{"formula": "ZrAs", "sg": "P63/mmc", "xc": "r2SCAN meta-GGA", "electrical resistivity of a square nanowire 8 nm wide at 300 K (r2SCAN) [uOhm cm]": 42.8}
{"formula": "Li3Ca4IrN4", "sg": "Cmmm", "xc": "r2SCAN meta-GGA", "electrical resistivity of a square nanowire 8 nm wide at 300 K (r2SCAN) [uOhm cm]": 3.6}
{"formula": "LaPdSi3", "sg": "I4mm", "xc": "r2SCAN meta-GGA", "electrical resistivity of a square nanowire 8 nm wide at 300 K (r2SCAN) [uOhm cm]": 28.6}
{"formula": "Zr2InH2", "sg": "I4/mmm", "xc": "r2SCAN meta-GGA", "electrical resistivity of a square nanowire 8 nm wide at 300 K (r2SCAN) [uOhm cm]": 53.7}
{"formula": "TiCu2Zn", "sg": "Fm-3m", "xc": "r2SCAN meta-GGA", "electrical resistivity of a square nanowire 8 nm wide at 300 K (r2SCAN) [uOhm cm]": 27.1}
{"formula": "CsNa2", "sg": "Imma", "xc": "r2SCAN meta-GGA", "electrical resistivity of a square nanowire 8 nm wide at 300 K (r2SCAN) [uOhm cm]": 74.0}
{"formula": "YTaC2", "sg": "R-3m", "xc": "r2SCAN meta-GGA", "electrical resistivity of a square nanowire 8 nm wide at 300 K (r2SCAN) [uOhm cm]": 66.0}
{"formula": "Ti5ON4", "sg": "R-3m", "xc": "r2SCAN meta-GGA", "electrical resistivity of a square nanowire 8 nm wide at 300 K (r2SCAN) [uOhm cm]": 51.9}